Computed values

RPA@r2SCAN run on ordered V3W0.5Mo0.5 (P4/mmm, #123) finished: ΔEf = 0.0 eV atom⁻¹
LDA run on Ti4TaC5 (I4/m, #87) (remark: doubtful: it includes the strain energy of another functional's geometry) finished: ΔEf = -0.9 eV atom⁻¹
AM05 run on SrGeSb2O8 (C2/m, #12) (remark: doubtful: it includes the strain energy of another functional's geometry) finished: ΔEf = -1.5 eV atom⁻¹
PET-OMAD-S+D3(BJ) (machine-learned potential) run on ordered WS1.5Se0.5 (R3m, #160), R3m site ordering, fraction of unlike pairs = 15% finished: ΔEf = -0.9 eV atom⁻¹
MACE-MPA-0 (machine-learned potential) run on TiCoCu (P4/nmm, #129) finished: ΔEf = -0.2 eV atom⁻¹
r2SCAN run on Bi3Sb2Se2 (C2/m, #12) finished: ΔEf = -0.1 eV atom⁻¹
HSE06 run on RhPdNi2Ge2 (P4mm, #99) (remark: doubtful: it includes the strain energy of another functional's geometry) finished: ΔEf = -0.6 eV atom⁻¹
MACE-MPA-0 (machine-learned potential) run on Ba3Nb2TiO9 (P-3m1) finished: ΔEf = -3.0 eV atom⁻¹
PBEsol run on hafnium monosilicide (HfSi) (Fm-3m, #225) finished: ΔEf = -0.6 eV atom⁻¹; vs observed: HfSi (Pnma): formation enthalpy -142 kJ/mol (298 K)
SevenNet-l3i5 (machine-learned potential) run on AuCu5Sn2 (Pmm2, #25) finished: ΔEf = 0.0 eV atom⁻¹
LDA run on C5H3I2N (Fmm2) finished: ΔEf = 0.1 eV atom⁻¹
OFR2 run on ZrTi5AlAs2 (Amm2, #38) (remark: doubtful: it includes the strain energy of another functional's geometry) finished: ΔEf = -0.6 eV atom⁻¹
LDA run on Hg2Be2SeTe3 (P3m1) (remark: doubtful: it includes the strain energy of another functional's geometry) finished: ΔEf = -0.2 eV atom⁻¹
PBEsol run on Sc2Ni2Se7 (Fd-3m) finished: ΔEf = -0.8 eV atom⁻¹
PET-OMat-S (machine-learned potential) run on Sn3Ge7Si2 (Cm) finished: ΔEf = 0.1 eV atom⁻¹
PBEsol run on Co3As (Pm-3n) finished: ΔEf = 0.1 eV atom⁻¹
MS2 run on LiIrPb2O6 (R3) (remark: doubtful: it includes the strain energy of another functional's geometry) finished: ΔEf = -1.2 eV atom⁻¹
HSE06 run on NbMnGa (I4mm, #107) (remark: doubtful: it includes the strain energy of another functional's geometry) finished: ΔEf = 0.2 eV atom⁻¹
LDA run on zirconium monosulfide (ZrS) (P6_3/mmc, #194) finished: ΔEf = -1.9 eV atom⁻¹
r2SCAN+SOC run on Ti4CdSiC2 (P-6m2) finished: ΔEf = -0.8 eV atom⁻¹
HSE06 run on AlB4P3As2 (R3m, #160) (remark: doubtful: it includes the strain energy of another functional's geometry) finished: ΔEf = -0.2 eV atom⁻¹
r2SCAN run on TlAg2AuS2 (C2/c) finished: ΔEf = -0.2 eV atom⁻¹
OFR2 run on CuAuSn (I4/mmm, #139) (remark: doubtful: it includes the strain energy of another functional's geometry) finished: ΔEf = -0.1 eV atom⁻¹
WC run on ScHf3C2Te2 (P3m1) (remark: doubtful: it includes the strain energy of another functional's geometry) finished: ΔEf = -0.9 eV atom⁻¹